First-principles data

* HfV4C5 (R-3m): SevenNet-l3i5 (machine-learned potential) lowest zone-center optical phonon frequency (negative if imaginary) 39.18 cm⁻¹
* Ta2W5 (R-3m): EAM (force field) lowest zone-center optical phonon frequency (negative if imaginary) 116.9 cm⁻¹
* LuSb2O4Cl (P4/mmm): GGA-PBEsol lowest zone-center optical phonon frequency (negative if imaginary) 75.10 cm⁻¹
* C5Cl3BrOS (P21/c): SevenNet-l3i5+D3(BJ) (machine-learned potential) lowest zone-center optical phonon frequency (negative if imaginary) 16.41 cm⁻¹
* TiNbRu2Co2 (Imm2): GGA-PBEsol lowest zone-center optical phonon frequency (negative if imaginary) -106.1 cm⁻¹
* Zr2GeAsTe2 (P-4m2): rev-vdW-DF2 lowest zone-center optical phonon frequency (negative if imaginary) 95.96 cm⁻¹, R(589 nm) 51.81 %, 589 nm refractive index 4.147, optical constant k at λ = 589 nm 2.817, 193 nm refractive index 1.210, optical constant k at λ = 193 nm 2.387
* NaLuTe2 (R-3m): GGA-PBEsol lowest zone-center optical phonon frequency (negative if imaginary) 94.52 cm⁻¹, average ε∞ 7.823, long-wavelength index of refraction (isotropic average) 2.797, Δn (ne − no) -0.477
* LaGa2 (P6/mmm), -3.6% biaxial strain in the (11-20) plane, other dimensions held: r²SCAN lowest zone-center optical phonon frequency (negative if imaginary) 82.79 cm⁻¹
* Li2CdSiS2Se2 (C2): PET-MAD-S 1.6 (machine-learned potential) lowest zone-center optical phonon frequency (negative if imaginary) 68.73 cm⁻¹
* TaNbS5 (P4/nmm): MACE-MPA-0 (machine-learned potential) (remark: doubtful: it relaxed to a cell whose proportions differ from the given one's by over 8%) lowest zone-center optical phonon frequency (negative if imaginary) -61.31 cm⁻¹
* Rb3OsO4 (I4/mmm): MACE-MPA-0 (machine-learned potential) lowest zone-center optical phonon frequency (negative if imaginary) 11.35 cm⁻¹
* alpha-NbO2 (I41/a), +1% biaxial strain in the (001) plane, other dimensions held: MACE-MPA-0 (machine-learned potential) lowest zone-center optical phonon frequency (negative if imaginary) 68.17 cm⁻¹
* In2ZrCl6 (P-31m): vdW-DF-cx lowest zone-center optical phonon frequency (negative if imaginary) -40.69 cm⁻¹
* Al7P4Sb3 (R3): PET-OMat-S (machine-learned potential) lowest zone-center optical phonon frequency (negative if imaginary) 81.09 cm⁻¹
* Hg3Zn4Te7 (Cm): GGA-PBEsol lowest zone-center optical phonon frequency (negative if imaginary) 22.05 cm⁻¹
* Ta2Ti3C2N3 (P3m1): MACE-MPA-0 (machine-learned potential) lowest zone-center optical phonon frequency (negative if imaginary) 31.94 cm⁻¹